Computed values

PBEsol on HSE06 bands+SOC run on GeS2 (space group I-42d), valence-band holes (remark: The power factor isn't converged with the carriers' mesh of wavevectors) finished: density of states mass of all valleys at 300 K = 0.94 m_e, effective density of states at 300 K = 2.3 ×10¹⁹ per cm³, modelled Seebeck coefficient at 1e18 per cm3 at 300 K = 450 μV/K, modelled highest power factor at 300 K = 3.7 μW/(cm K²), electronic permittivity = 5.10, static permittivity = 8.2